Simulation summary

| Compound | Space group | Functional | Highest polar LO phonon frequency [1/cm] |
|---|---|---|---|
| Rb3(CO3)F | R-3c | r2SCAN | 1439 |
| La2SiO4(CO3) | P-1, no. 2 | r2SCAN | 1527 |
| CoCl2·H2O | Pna2_1, no. 33 | r²SCAN+U+rVV10 and HSE06 | 3648 |
| Hg3BeTe4 | I-42m, no. 121 | r²SCAN and r²SCAN+rVV10 | 428 |